Crystal  Case  Theory  Transition-state energy relative to the adsorbed reactant [eV]  Apparent activation energy relative to the gas-phase reactant [eV]
reaction Al(dmap)I2* → Al(dmap)I* + I* on Al-terminated θ-CuAl2(001)  dmap: 1-dimethylamino-2-propoxide  RPBE//rev-vdW-DF2  0.01  -0.61